DFT results

DFT-LDA predicts that cubic RbSbP2 (Fd-3m, cubic) has a ΔHf of 0.6 eV/atom. GGA-PBEsol predicts that orthorhombic InGa3P3As (Amm2, orthorhombic) has a ΔHf of -0.3 eV/atom. r²SCAN gives Ti3Nb3SnSb (R3) (remark: doubtful: it includes the strain energy of another functional's geometry) a ΔHf of -0.3 eV/atom. rSCAN gives rhombohedral Ga2TeSe (R3m, rhombohedral) (remark: doubtful: it includes the strain energy of another functional's geometry) a ΔHf of -0.5 eV/atom. GGA-PBEsol predicts that Pb2SnTiO6 (P4/mmm) (remark: doubtful: it includes the strain energy of another functional's geometry) has a ΔHf of -1.9 eV/atom. GGA-PBEsol gives monoclinic Zn2GaAl3O8 (Cm, monoclinic) (remark: doubtful: it includes the strain energy of another functional's geometry) a ΔHf of -2.4 eV/atom. LAK predicts that rhombohedral InGaSb2 (R-3m, rhombohedral) (remark: doubtful: it includes the strain energy of another functional's geometry) has a ΔHf of 0.1 eV/atom. MS2 gives CoFePt3Ni3 (P-4m2) (remark: doubtful: it includes the strain energy of another functional's geometry) a ΔHf of -0.2 eV/atom.